At the r2SCAN+rVV10 level, the (010) surface of La2PtSn2 [C2/m] (4.6 Å film) shows a work function of 3.01 eV.
At the PBEsol level, the N$_{4}$TaW$_{3}$ (11$\bar{2}$0) surface [P$\bar{6}$m2] (7.2 Å thick film) shows a work function of 4.52 eV.
At the WC level, the AlTi$_{5}$Zn$_{2}$ (100) surface [I4/mmm] (9.9 Å thick film) shows a work function of 3.30 eV.
According to PBEsol, the AuCsPRb (010) surface [Ama2] (7.6 Å thick film) has a work function of 1.68 eV.
At the N12 level, the Ru$_{6}$SiV$_{5}$ (010) surface [Cmmm] (6.3 Å thick film) shows a work function of 4.49 eV.
According to BEEF-vdW, the AuMg$_{4}$PdPt$_{2}$ (10$\bar{1}$0) surface [R$\bar{3}$m] (3.9 Å thick film) has a work function of 4.02 eV.
At the HSE06 level, the (100) surface of Mg2ScZn [I4/mmm] (11.3 Å film) shows a work function of 3.65 eV.
At the r2SCAN level, the Ge$_{2}$Pd$_{6}$S (10$\bar{1}$0) surface [P$\bar{6}$2m] (6.0 Å thick film) shows a work function of 4.78 eV.
At the r2SCAN level, the (101) surface of Zr2Sn [I4/mcm] (8.7 Å film) shows a work function of 3.59 eV.
At the r2SCAN+D3(BJ)-ATM level, silicon substituting for boron in a sheet of boron monoselenide (BSe) (1 out of 32) (remark: doubtful) shows a work function of 3.17 eV.
According to r2SCAN, the Ga$_{5}$IrZr$_{3}$ (10$\bar{1}$0) surface [P$\bar{6}$2m] (5.7 Å thick film) has a work function of 3.73 eV.
At the r2SCAN level, the InTi$_{5}$ (010) surface [Amm2] (4.4 Å thick film) shows a work function of 3.40 eV.